Simulation summary

| Crystal | Space group | System | Method | Result |
|---|---|---|---|---|
| Sn3Ge2S10 | P-3m1, #164 | (0001)-plane biaxial strain: -2.4% | LDA | volume 20.1 Å³/atom |
| BaSeBr | Immm, #71 | ε_[010] = -3%, uniaxial | GGA-PBEsol | energy relative to the unstrained cell 1.961 meV/atom; uniaxial stress, positive in tension -0.598 GPa |
| Ba5SSe4 | Immm, #71 | - | r²SCAN | density 4.773 g/cm³; mean distance to the nearest neighbour 3.282 Å; lattice constant a 4.666 Å; lattice constant b 6.607 Å; lattice constant c 23.35 Å; mean distance from the Ba site to its 6 nearest neighbours 3.302 Å |
| BaGeAs2O8 | C2/m, #12 | (001)-plane biaxial strain: +1% | HSE06 | lattice constant a 8.265 Å; lattice constant b 5.369 Å; lattice constant c 7.798 Å; density 4.693 g/cm³; strain normal to the (001) plane -0.501 % |